Simulation summary

amorphous indium gallium oxide (1:2 In:Ga) with one O replaced by N
functional: HSE06 hybrid DFT
remark: a learned potential made the glass; not checked against measurements, and a related check on crystals missed; a single hole may be bound too weakly
standard deviation of the (+1/0) charge transition level over sites: 0.47 eV
standard deviation of the (0/-1) charge transition level over sites: 0.59 eV
standard deviation over sites of the (+1/0) transition level above the valence band maximum: 0.50 eV
standard deviation over sites of the (0/-1) transition level above the valence band maximum: 0.57 eV

the reaction CCHCHCHCC* → CCHCHCHC* + C* on Ru(0001)
functional: harmonic transition-state theory on r²SCAN+rVV10//rev-vdW-DF2
remark: the same calculation in rev-vdW-DF2 missed its lab check on barriers
log10 of the rate constant of the forward reaction in s⁻¹ at 200 °C: 2.9
log10 of the rate constant of the forward reaction in s⁻¹ at 300 °C: 4.7
log10 of the rate constant of the forward reaction in s⁻¹ at 400 °C: 6.0
log10 of the reverse rate constant in s⁻¹ at 300 °C, per site at unit coverages: -2.6

clean (111) surface of copper, (cyclopentadienyl)tris(dimethylamido)hafnium adsorbed on a full inhibitor layer of hexafluoroacetylacetone (enol) (bound by Hhfac → C5HO2F6* + ½ H2; 2.7 per nm²), 1.48 nm² supercell, gas pressure 10 Pa
functional: transition-state theory on rev-vdW-DF2//r²SCAN+rVV10
remark: not checked against measurements; with estimated vibrations
log10(equilibrium coverage) of the molecularly adsorbed species at 250 °C, as a fraction of sites and with reactions neglected: -11.0

nonpolar layered hexagonal GaN with its layers held flat and magnesium substituting for 2.08% of the cations and oxygen for 2.08% of the anions, stress-free, Ga<sub>47</sub>MgN<sub>47</sub>O SQS supercell, one configuration
functional: r²SCAN+rVV10
remark: the same calculation in HSE06 missed its lab check
calculated energy gap (counting any defect levels): 1.90 eV

a-SiO<sub>2</sub> with 4.1 OH/nm², reaction O-SiHCl2* + H2O → O-SiHCl(OH)* + HCl (co-reactant's ligand exchange; following O-H* + SiHCl3 → O-SiHCl2* + HCl; the grafted Si is bonded to one O of the surface), A = 1.45 nm² per surface cell
functional: r²SCAN+rVV10
remark: not checked against measurements; one patch of a glass that a learned potential made
adsorption energy prior to reaction, negative for binding: -0.57 eV
reaction energy from separated reactants to separated products: -0.26 eV
reaction energy from separated reactants to separated products, best site found: -0.31 eV
energy change from separated reactants to products still adsorbed on the surface: -0.63 eV
energy cost of desorbing the gaseous product from the surface: 0.37 eV

oxygen interstitial (O_i) in low-density amorphous InGaZnO<sub>4</sub>, density 5.24 g/cc, at a site where it rests at charge 0 as a peroxide ion, with O bonded to Zn at 2.11 Å, In at 2.21 Å, and O bonded to Ga at 1.90 Å, In at 2.25 Å, Fermi level at the conduction band minimum, against ½O2
functional: HISS
remark: a learned potential made the glass; not checked against measurements, and a related check on crystals missed; one site in one model
formation energy in charge state 0: 0.89 eV
formation energy in charge state -2: -1.76 eV

gallium phosphide (GaP) in F-43m, Te replacing P at the coherent twin interface with (111) twin plane, rotation twin, q = +1, ΔE = E(defect at twin) − E(defect in bulk on the polar fault's lower-energy side)
functional: HSE06 on r²SCAN geometries (VASP)
remark: not checked against measurements; uncertain by about 0.005 eV from the potential step across the fault
segregation energy in a hexagonally stacked layer 1.2 Å from the fault centre towards the cation face: -0.033 eV
segregation energy E<sub>seg</sub> (negative if favorable) in locally cubic stacking, 2.0 Å from the fault center on the anion-face side: -0.008 eV

gas-phase reaction ZrF4 + H2O → ZrF3(OH) + HF
functional: ωB97M(2)//PBE0-D3(BJ)
remark: not checked against measurements; the saddle lies below the separated products; the barrier from the reactants' complex may be much higher
apparent enthalpy barrier of the single step at 298 K, relative to infinitely separated reactants: 7.7 kJ mol⁻¹